When N incorporated on the O sublattice in hafnium orthosilicate in I41/amd, #141 is calculated with HSE (remark: a further charge may be stable; not checked against measurements), the lower limit of the stable charge states is -1 e.
When Bi incorporated on the Sb sublattice in stibnite antimony(III) sulfide (on the 4c site with 6 S neighbours at a mean 2.84 Å) is calculated with r2SCAN+rVV10 with HSE06 band edges (remark: a lower state may be missing; a charge may not be stable; the carriers may be the host's own; a further charge may be stable), the lower limit of the stable charge states is -2 e.